{"formula": "BaPdO3 (100) surface", "sg": "C2/m", "case": "14.6 Å film", "xc": "HSE06", "surface energy γ [J/m2]": 0.4}
{"formula": "Ag2HgI4 (101) surface", "sg": "I-42m", "case": "22.6 Å film", "xc": "r²SCAN+SOC", "remark": "doubtful: it includes the strain energy of another functional's geometry", "surface energy γ [J/m2]": 0.1}
{"formula": "Al4GaP3As2 (010) surface", "sg": "Cm", "case": "7.8 Å film", "xc": "PBEsol", "surface energy γ [J/m2]": 0.9}
{"formula": "Hf3Cu (110) surface", "sg": "P4/mmm", "case": "6.6 Å film", "xc": "HSE06", "remark": "doubtful: it includes the strain energy of another functional's geometry", "surface energy γ [J/m2]": 1.9}
{"formula": "Zr2PtSi2 (100) surface", "sg": "P4/mbm", "case": "12.7 Å film", "xc": "PET-OMat-S (machine-learned potential)", "surface energy γ [J/m2]": 1.8}
{"formula": "HfCoAs", "sg": "Pnma", "case": "(001) surface, 10.7 Å film", "xc": "r2SCAN", "surface energy γ [J/m2]": 2.4}
{"formula": "PtNiGe2 (010) surface", "sg": "P21/m", "case": "9.0 Å film", "xc": "HSE06", "remark": "doubtful: it includes the strain energy of another functional's geometry", "surface energy γ [J/m2]": 1.5}
{"formula": "Ca4PdIn (010) surface", "sg": "C2/c", "case": "13.8 Å film", "xc": "vdW-DF2", "remark": "doubtful: it includes the strain energy of another functional's geometry", "surface energy γ [J/m2]": 0.6}
{"formula": "Ti4AlSiN2 (11-20) surface", "sg": "P-6m2", "case": "5.9 Å film", "xc": "PBEsol", "surface energy γ [J/m2]": 2.4}
{"formula": "HfTiV2O8", "sg": "Cmmm", "case": "(100) surface, 9.7 Å film", "xc": "BEEF-vdW", "remark": "doubtful: it includes the strain energy of another functional's geometry", "surface energy γ [J/m2]": 0.7}
{"formula": "Pb4CdS5 (001) surface", "sg": "I4/m", "case": "8.8 Å film", "xc": "r²SCAN+rVV10", "surface energy γ [J/m2]": 0.4}
{"formula": "CrPd4 (110) surface", "sg": "I4/m", "case": "4.3 Å film", "xc": "MACE-MPA-0 (machine-learned potential)", "remark": "not the ground state", "surface energy γ [J/m2]": 1.7}
{"formula": "Pb2SO4F2 (001) surface", "sg": "C2/c", "case": "8.2 Å film", "xc": "r2SCAN", "surface energy γ [J/m2]": 0.3}
{"formula": "CrTiHfN3 (11-20) surface", "sg": "P3m1", "case": "6.1 Å film", "xc": "MACE-MPA-0 (machine-learned potential)", "remark": "not the ground state", "surface energy γ [J/m2]": 2.2}
{"formula": "VW", "sg": "Fd-3m", "case": "(110) surface, 8.7 Å film", "xc": "PBEsol", "surface energy γ [J/m2]": 3.2}
{"formula": "Ru2CoCu (11-20) surface", "sg": "P-6m2", "case": "5.2 Å film", "xc": "HSEsol", "remark": "doubtful: it includes the strain energy of another functional's geometry", "surface energy γ [J/m2]": 2.2}